Computed values

HSE06 hybrid DFT predicts that a substitutional boron impurity neighboring interstitial manganese in silicon-I (charge 0, spin 2, about Cs symmetry, nucleus: Si with 4 Si at 2.35 to 2.42 Å and 1 Mn at 2.81 Å, 2.81 Å from the atom with the most spin, mean of 2 alike) has a Voronoi spin population of the atom of -0.018 electrons, a site-projected net spin of s character (PAW sphere) of 0.002 electrons, a Np↑ − Np↓ in the atom's PAW sphere of -0.008 electrons and a d-orbital spin population in the atom's PAW sphere of 0.002 electrons.
DD-PBE0 on HSE06 geometries predicts that La on Hf's site next to a vacancy of O in monoclinic HfO2 (P21/c) (charge +2, spin 1/2, on the O site with 3 Hf at a mean 2.08 Å, about C1 symmetry, nucleus: Hf with 7 O at 2.03 to 2.59 Å, 2.59 Å from the atom with the most spin) has a Voronoi spin population of the atom of -0.003 electrons.
PBEsol on HSE06 geometries predicts that Si on N's site next to interstitial H in β-Si3N4 (P63/m) (charge -1, spin 1/2, on the N site with 3 Si at a mean 1.74 Å, about C1 symmetry, nucleus: Si with 4 N at 1.71 to 1.74 Å, 4.75 Å from the atom with the most spin) (remark: this charge is never the stable one) has a Voronoi spin population of the atom of 0.010 electrons.
HSE06 hybrid DFT predicts that a chromium dopant on a silicon site in 4H-silicon carbide (4H polytype, charge -1, spin 3/2, on the quasi-cubic site of Si, about Cs symmetry, nucleus: Si with 4 C at 1.85 to 1.89 Å, 3.08 Å from the atom with the most spin, mean of 4 alike) has a Voronoi spin population of the atom of 0.019 electrons, a site-projected net spin of s character (PAW sphere) of 0.005 electrons and a Np↑ − Np↓ in the atom's PAW sphere of 0.006 electrons.
PBEsol on HSE06 geometries predicts that an oxygen–silicon divacancy in zircon-type hafnium silicate (charge -3, spin 1/2, about Cs symmetry, nucleus: Si with 4 O at 1.63 Å, 2.93 Å from the atom with the most spin) has a Voronoi spin population of the atom of 0.010 electrons.
HSE06 hybrid DFT predicts that a magnesium dopant on a tin site in rutile tin dioxide (P4₂/mnm) (charge +1, spin 3/2, about Cs symmetry, nucleus: Sn with 6 O at 2.02 to 2.08 Å, 3.61 Å from the atom with the most spin, mean of 2 alike) (remark: a lower, rearranged state exists; the ground state is unsure) has a Voronoi spin population of the atom of -0.001 electrons and a d-orbital spin population in the atom's PAW sphere of 0.001 electrons.
r2SCAN on HSE06 geometries predicts that an aluminum dopant on a silicon site neighboring a germanium dopant on a silicon site in α-quartz silica (P3₂21) (charge 0, spin 1/2, about C1 symmetry, nucleus: Si with 4 O at 1.60 to 1.62 Å, 3.89 Å from the atom with the most spin) (remark: HSE06, which gave the structure, may spread the hole too far) has a Voronoi spin population of the atom of -0.002 electrons.